At the r2SCAN on r2SCAN+rVV10 geometries level, a surface Ru atom (bonded to 9 Ru, and to C of the adsorbate; 0.1 Å above the adsorbate-free surface's top heavy atom) beside intact adsorbed CO2 on bare Ru(0001) (coverage 0.99 per nm²) shows a Bader charge of Ru (ground state) of 0.08 e and a Bader charge of Ru (with the core hole, counting its charge) of -0.23 e.